Computed values

Crystal & Space group & Theory & Product of resistivity and electron mean free path along the least favourable axis [×10⁻¹⁶ Ω m²] \\
\hline
AgNbTe2 & Cm & r2SCAN+rVV10 & 171 \\